{"formula": "cubic cadmium orthosilicate", "sg": "Fd-3m", "xc": "r2SCAN+rVV10", "CB to CB+1 separation ΔE at the CBM k-point [eV]": 2.02, "minimum splitting between the top two valence bands near the VBM [eV]": 0.00, "lowest hole effective mass in any crystal direction [m0]": 1.63, "maximum eigenvalue of the hole effective-mass tensor [m0]": 1.63, "magnitude of the exchange splitting of the valence band edge [eV]": 0.00, "splitting between the top two valence bands at the VBM [eV]": 0.00}
{"formula": "LiSbO3", "sg": "Pnna", "xc": "r2SCAN+rVV10", "CB to CB+1 separation ΔE at the CBM k-point [eV]": 2.16, "minimum splitting between the top two valence bands near the VBM [eV]": 0.14, "lowest hole effective mass in any crystal direction [m0]": 1.19, "maximum eigenvalue of the hole effective-mass tensor [m0]": 8.54, "magnitude of the exchange splitting of the valence band edge [eV]": 0.00, "splitting between the top two valence bands at the VBM [eV]": 0.32}
{"formula": "LaBiGa2O6", "sg": "Cmc21", "xc": "r2SCAN", "CB to CB+1 separation ΔE at the CBM k-point [eV]": 0.71, "minimum splitting between the top two valence bands near the VBM [eV]": 0.39, "lowest hole effective mass in any crystal direction [m0]": 2.81, "maximum eigenvalue of the hole effective-mass tensor [m0]": 4.53, "magnitude of the exchange splitting of the valence band edge [eV]": 0.00, "splitting between the top two valence bands at the VBM [eV]": 0.56}
{"formula": "cubic NaDyO2 (sodium dysprosium oxide)", "sg": "Fd-3m", "xc": "r2SCAN+rVV10", "CB to CB+1 separation ΔE at the CBM k-point [eV]": 0.00, "minimum splitting between the top two valence bands near the VBM [eV]": 0.00, "lowest hole effective mass in any crystal direction [m0]": 4.73, "maximum eigenvalue of the hole effective-mass tensor [m0]": 4.73, "magnitude of the exchange splitting of the valence band edge [eV]": 0.00, "splitting between the top two valence bands at the VBM [eV]": 0.00}
{"formula": "tetragonal MgGa2SiN4", "sg": "I-42m", "xc": "r2SCAN", "CB to CB+1 separation ΔE at the CBM k-point [eV]": 0.59, "minimum splitting between the top two valence bands near the VBM [eV]": 0.48, "lowest hole effective mass in any crystal direction [m0]": 0.84, "maximum eigenvalue of the hole effective-mass tensor [m0]": 1.65, "magnitude of the exchange splitting of the valence band edge [eV]": 0.00, "splitting between the top two valence bands at the VBM [eV]": 0.66}
{"formula": "Rb5Na2Ag8V5O20", "sg": "I-4", "xc": "r2SCAN+rVV10", "CB to CB+1 separation ΔE at the CBM k-point [eV]": 0.61, "minimum splitting between the top two valence bands near the VBM [eV]": 0.27, "lowest hole effective mass in any crystal direction [m0]": 1.04, "maximum eigenvalue of the hole effective-mass tensor [m0]": 2.56, "magnitude of the exchange splitting of the valence band edge [eV]": 0.00, "splitting between the top two valence bands at the VBM [eV]": 0.61}
{"formula": "monoclinic AsSe2", "sg": "C2", "xc": "r2SCAN", "CB to CB+1 separation ΔE at the CBM k-point [eV]": 0.26, "minimum splitting between the top two valence bands near the VBM [eV]": 0.10, "lowest hole effective mass in any crystal direction [m0]": 0.19, "maximum eigenvalue of the hole effective-mass tensor [m0]": 20.24, "magnitude of the exchange splitting of the valence band edge [eV]": 0.00, "splitting between the top two valence bands at the VBM [eV]": 0.18}
{"formula": "orpiment (arsenic(III) sulfide)", "xc": "r2SCAN", "CB to CB+1 separation ΔE at the CBM k-point [eV]": 0.33, "minimum splitting between the top two valence bands near the VBM [eV]": 0.14, "lowest hole effective mass in any crystal direction [m0]": 0.41, "maximum eigenvalue of the hole effective-mass tensor [m0]": 5.84, "magnitude of the exchange splitting of the valence band edge [eV]": 0.00, "splitting between the top two valence bands at the VBM [eV]": 0.32}
{"formula": "orthorhombic CsTbTeI2", "sg": "Pnma", "xc": "r2SCAN+rVV10", "CB to CB+1 separation ΔE at the CBM k-point [eV]": 0.05, "minimum splitting between the top two valence bands near the VBM [eV]": 0.00, "lowest hole effective mass in any crystal direction [m0]": 1.08, "maximum eigenvalue of the hole effective-mass tensor [m0]": 2.19, "magnitude of the exchange splitting of the valence band edge [eV]": 0.00, "splitting between the top two valence bands at the VBM [eV]": 0.02}
{"formula": "monoclinic GeSi2O6", "sg": "C2", "xc": "r2SCAN+rVV10", "CB to CB+1 separation ΔE at the CBM k-point [eV]": 3.79, "minimum splitting between the top two valence bands near the VBM [eV]": 0.09, "lowest hole effective mass in any crystal direction [m0]": 3.26, "maximum eigenvalue of the hole effective-mass tensor [m0]": 12.78, "magnitude of the exchange splitting of the valence band edge [eV]": 0.00, "splitting between the top two valence bands at the VBM [eV]": 0.31}
{"formula": "monoclinic RbKNa2Bi2Si2O7(CO3)2", "sg": "P2", "xc": "r2SCAN+rVV10", "CB to CB+1 separation ΔE at the CBM k-point [eV]": 0.40, "minimum splitting between the top two valence bands near the VBM [eV]": 0.04, "lowest hole effective mass in any crystal direction [m0]": 1.65, "magnitude of the exchange splitting of the valence band edge [eV]": 0.00, "splitting between the top two valence bands at the VBM [eV]": 0.05}
{"formula": "tetragonal Cs2Rb3Na2Ag8V5O20", "sg": "I-42m", "xc": "r2SCAN+rVV10", "CB to CB+1 separation ΔE at the CBM k-point [eV]": 0.06, "minimum splitting between the top two valence bands near the VBM [eV]": 0.25, "lowest hole effective mass in any crystal direction [m0]": 2.63, "magnitude of the exchange splitting of the valence band edge [eV]": 0.00, "splitting between the top two valence bands at the VBM [eV]": 0.40}